Q: What does r2SCAN meta-GGA give for an In atom (neighbours O at 2.05, 2.16, 2.19 and 2.37 Å; nearest metal Zn at 2.95 Å; 2.04 Å from the defect) at an O vacancy holding one H (charge 0; as H on metal; the missing O was bonded to 1 In, 1 Ga and 1 Zn; nearest metals Ga at 2.0 Å, In at 2.0 Å, Zn at 2.1 Å, Zn at 2.8 Å and Ga at 3.0 Å) in amorphous InGaZnO4 (cooled at 3 K/ps) (remark: a learned potential made the glass; it may ionize in a larger cell; this form is never the stable one in HSE06)?
A: The net s spin on the atom (in its PAW sphere) is 0.049 electrons, the net p spin on the atom (in its PAW sphere) is 0.026 electrons and the net d spin on the atom (in its PAW sphere) is 0.005 electrons.